Simulation summary

DFT (r2SCAN) gives ScZrO (P4/nmm) a ρλ product along [001] of 11.63 10⁻¹⁶ Ω m².

DFT (r2SCAN) predicts that TaIr₂Cu (P4/mmm) (cell parameters taken from TaCo₂Cu) has a ρλ product along [001] of 26.45 10⁻¹⁶ Ω m².

DFT (PBEsol) predicts that LaYSbN₂ (I4mm) has a ρλ product along [001] of 33.73 10⁻¹⁶ Ω m².

DFT (PBEsol) predicts that BaGeSi (P-6m2) has a ρλ product along [001] of 30.06 10⁻¹⁶ Ω m².

DFT (PBEsol) predicts that BaPd₂P₂ (P4/mmm) has a ρλ product along [001] of 38.58 10⁻¹⁶ Ω m².

DFT (r2SCAN) gives SrNiSnGe2 (I4mm) a ρλ product along [001] of 20.54 10⁻¹⁶ Ω m².

DFT (LDA) gives ordered Ti₀.₅Hf₀.₅C (R3̄m) a ρλ product along [001] of 23.12 10⁻¹⁶ Ω m².

DFT (r2SCAN) gives PdPt₂Al₃ (P4/mmm) (cell parameters taken from PdNi₂Al₃) a ρλ product along [001] of 10.40 10⁻¹⁶ Ω m².

DFT (r2SCAN) predicts that LaAu₂Cu₂ (I4/mmm) has a ρλ product along [001] of 14.12 10⁻¹⁶ Ω m².

DFT (r2SCAN) predicts that BaZnGaSn₂ (I4̄m2) has a ρλ product along [001] of 114.1 10⁻¹⁶ Ω m².

DFT (r2SCAN) gives AgPd (P4/nmm) (2/2 SL) a ρλ product along [001] of 12.32 10⁻¹⁶ Ω m².

DFT (r2SCAN) predicts that Zr₂TaC₂N (I4/mmm) has a ρλ product along [001] of 11.02 10⁻¹⁶ Ω m².